[r2SCAN+rVV10 on rescaled rev-vdW-DF2 geometries] S-substituted NiSi2(111) (Si-terminated, one Si → S, site depth 3.0 Å) (remark: the same calculation in rev-vdW-DF2 missed its lab check on pure metals): reaction energy for substituting S for Si, consuming H2S(g) and releasing H2(g) and Si(s) = 1.61 eV, E_seg (vs. equivalent site 4.6 Å deep, negative when this site is preferred) = 0.04 eV
[r2SCAN+rVV10 on rescaled rev-vdW-DF2 geometries] Hf_Ni in the outermost plane of δ-Ni2Si(100) (Ni termination), axis convention b < a < c (remark: the same calculation in rev-vdW-DF2 missed its lab check on pure metals; the clean slab may be magnetic): formation energy of substitutional Hf on the Ni site, referenced to solid Hf and ferromagnetic solid Ni = 0.13 eV
[BEEF-vdW on rescaled rev-vdW-DF2 geometries] Al/Ni-terminated NiAl(110) with one Ni atom 0.2 Å below the surface replaced by Ta (remark: the same calculation in rev-vdW-DF2 missed its lab check on pure metals): formation energy of substitutional Ta on the Ni site, referenced to solid Ta and ferromagnetic solid Ni = 2.10 eV, E_seg (vs. equivalent site 4.2 Å deep, negative when this site is preferred) = -0.42 eV
[r2SCAN+rVV10 on rescaled rev-vdW-DF2 geometries] substitutional Br at a lattice site 4.6 Å below the stepped Ir(211) surface (remark: the same calculation in rev-vdW-DF2 missed its lab check on pure metals): formation energy of substitutional Br on the Ir site relative to HBr(g) − 1/2 H2(g) and Ir(s) = 5.27 eV
[RPBE on rescaled rev-vdW-DF2 geometries] one titanium atom incorporated in MnP-type RhSi at the rhodium lattice site 3.3 Å below the (011) surface terminated by silicon, axis convention b < a < c (remark: the same calculation in rev-vdW-DF2 missed its lab check on pure metals): formation energy of substitutional Ti on the Rh site (referenced to the elemental solids) = 0.86 eV
[BEEF-vdW on rescaled rev-vdW-DF2 geometries] substitutional Sb at the Ti site 1.3 Å below the Al-terminated Al3Ti(110) surface, Sb moves off-site on relaxation (remark: the same calculation in rev-vdW-DF2 missed its lab check on pure metals): substitution energy of Sb for Ti (Sb referenced to gas-phase SbH3 minus 3/2 H2, Ti to solid Ti) = 0.43 eV, E_seg (vs. equivalent site 4.0 Å deep, negative when this site is preferred) = -0.76 eV
[r2SCAN+rVV10 on rescaled rev-vdW-DF2 geometries] one Nb atom replacing one Si atom 3.1 Å under the Si-terminated (111) face of TiSi2 in the C54 structure, axis convention a < b < c (remark: the same calculation in rev-vdW-DF2 missed its lab check on pure metals; the clean surface is partly reconstructed): formation energy of substitutional Nb on the Si site (referenced to the elemental solids) = 0.82 eV, E_seg (vs. equivalent site 4.4 Å deep, negative when this site is preferred) = -0.62 eV
[r2SCAN+rVV10 on rescaled rev-vdW-DF2 geometries] substitutional Ge at a lattice site 3.4 Å below the ferromagnetic Ni(100) surface (remark: the same calculation in rev-vdW-DF2 missed its lab check on pure metals): formation energy of substitutional Ge on the Ni site, referenced to solid Ge and ferromagnetic solid Ni = -0.77 eV, E_seg (vs. equivalent site 5.2 Å deep, negative when this site is preferred) = 0.05 eV
[BEEF-vdW on rescaled rev-vdW-DF2 geometries] IrAl(110) slab with one Si atom substituted at the Al site 2.2 Å below its Al/Ir-terminated surface (remark: the same calculation in rev-vdW-DF2 missed its lab check on pure metals): formation energy of substitutional Si on the Al site (referenced to the elemental solids) = 0.65 eV, E_seg (vs. equivalent site 4.4 Å deep, negative when this site is preferred) = -0.34 eV
[rev-vdW-DF2] one boron atom incorporated substitutionally on the silicon sublattice of tetragonal MoSi2 at 4.5 Å below the Mo/Si-terminated (110) surface (remark: this method missed its lab check on pure metals): substitution energy of B for Si (B referenced to gas-phase BH3 minus 3/2 H2, Si to solid Si) = 0.59 eV
[RPBE on rescaled rev-vdW-DF2 geometries] single Al dopant replacing a host atom 1.9 Å under the Pd(100) surface (remark: the same calculation in rev-vdW-DF2 missed its lab check on pure metals): formation energy of substitutional Al on the Pd site (referenced to the elemental solids) = -2.88 eV, E_seg (vs. equivalent site 3.9 Å deep, negative when this site is preferred) = -0.11 eV
[RPBE on rescaled rev-vdW-DF2 geometries] Zr in place of one Al atom 5.8 Å below the Al-terminated RuAl(100) surface (remark: the same calculation in rev-vdW-DF2 missed its lab check on pure metals): formation energy of substitutional Zr on the Al site (referenced to the elemental solids) = -0.08 eV
[rev-vdW-DF2] In_Cu defect 3.5 Å beneath the Al-terminated (001) surface of θ-CuAl2 (remark: this method missed its lab check on pure metals): substitution energy of In for Cu (In referenced to gas-phase InH3 minus 3/2 H2, Cu to solid Cu) = -0.22 eV
[rev-vdW-DF2] Sn substituting for one Al atom in the first atomic layer of Al-terminated γ-TiAl(110), indices given with respect to the four-atom unit cell (remark: this method missed its lab check on pure metals): formation energy of substitutional Sn on the Al site (relative to bulk solid α-Sn and Al) = -0.47 eV, E_seg (vs. equivalent site 5.5 Å deep, negative when this site is preferred) = -0.72 eV
[rev-vdW-DF2] substitutional Pt at the Ir site 3.5 Å below the Si-terminated IrSi(011) surface, axis convention b < a < c (remark: this method missed its lab check on pure metals): formation energy of substitutional Pt on the Ir site (referenced to the elemental solids) = -0.31 eV
[RPBE on rescaled rev-vdW-DF2 geometries] C in place of one Si atom 5.0 Å below the Ni/Si-terminated NiSi(010) surface, axes b < a < c (remark: the same calculation in rev-vdW-DF2 missed its lab check on pure metals): substitutional defect formation energy (μ_C from gaseous CH4 minus 2 H2, μ_Si from bulk solid Si) = 4.52 eV